First-principles data

[r2SCAN] RaIrAl4 (#51): mean atomic volume = 22.6 A^3/atom